| Crystal | System | Functional | Remark | Initial-state O 1s core-level binding energy shift relative to the O average in the defect-free film [eV] | O 1s binding energy shift in the initial-state approximation, relative to the same atom without the defect [eV] |
|---|---|---|---|---|---|
| amorphous phase of InGaZnO<sub>4</sub> (3 K/ps quench) | O atom (bonded to 3 In and 1 Ga; 3.44 Å from the defect) at an O vacancy holding one H (charge -1; as H on metal; the missing O was bonded to 2 In and 1 Zn; nearest metals In at 1.8 Å, In at 1.8 Å, Zn at 2.0 Å, Ga at 3.0 Å and Ga at 3.4 Å) | DFT-r2SCAN | not checked against measurements; a learned potential made the glass; metals trap two of the electrons, and in HSE06 such forms are almost never as stable as charge +1; without the cell's charged background, about 0.2 eV higher per unit of positive charge; with the core hole its sign may differ | -0.06 | -0.19 |